Calculated properties

compound; symmetry; system; theory; remark; result
WFeNi6; P4/mmm, no. 123; -; SCAN+rVV10; -; "density of states within about 0.2 eV of the Fermi level 0.915 states/eV per atom; spin polarisation near the Fermi level -12.79 %; largest spin moment on one atom 3.275 μB"
Pb2Cr3As2O2; I-4m2; -; HSE06; -; net magnetic moment 0.38 μB/atom
FeIr2Rh; I-4m2; -; HISS; -; "density of states within about 0.2 eV of the Fermi level 0.395 states/eV per atom; spin polarisation near the Fermi level 9.43 %; largest spin moment on one atom 3.644 μB"
BaMgLa2O5; Immm, no. 71; -; r2SCAN; -; formation energy -3.38 eV/atom
Ge3S4Te2; C2/m; -; SevenNet-l3i5 (machine-learned potential); doubtful: it includes the strain energy of another functional's geometry; formation energy -0.10 eV/atom
Cs2I3Br; C2/m; -; PBEsol; doubtful; mean electron effective mass 0.88 m_e
Ba4PbO5; I4, no. 79; -; HSE06; -; calculated smallest direct gap 3.805 eV
Hf3SnO8; P-4m2; -; r2SCAN; -; "density 9.757 g/cm³; mean distance to the nearest neighbour 2.040 Å; lattice constant a 3.561 Å; lattice constant c 10.50 Å; mean distance from the Sn site to its 8 nearest neighbours 2.241 Å"
AuSb3O6; P2/m, no. 10; -; r2SCANh; -; calculated band gap 1.04 eV
Ni2AuZn; I4/mmm, no. 139; -2.25% biaxial strain in the (001) plane; TPSS; doubtful: the average over energy may be far from the value at the Fermi level itself, and can even change the other way; density of states within about 0.2 eV of the Fermi level 0.875 states/eV per atom
HP1-silicon disulfide; -; -; BLYP+D3; -; calculated smallest direct gap 3.071 eV
Ruddlesden–Popper Ba3Hf2S7; I4/mmm, no. 139; -; SevenNet-0 (machine-learned potential); -; volume 26.8 Å³/atom